Calculated properties

DFT (PBEsol) gives the band of the bend of OH bonded to Ga (one mode per cell) at the reacting site after the step O-Si(SiCl3)Cl2* + H2O → O-Si(SiCl3)Cl(OH)* + HCl (earlier: Si2Cl6 binds at O-H and loses Cl as HCl; SiCl3 = trichlorosilyl) on a-InGaZnO4 terminated by OH at an areal density of 6.9 nm⁻² (1.2 nm² cell) (remark: not checked against measurements; one small patch, and a learned potential made the glass; another conformer than in r2SCAN+rVV10; the product may have lower forms) an IR intensity per cell with the field normal to the surface of 4.9 km/mol.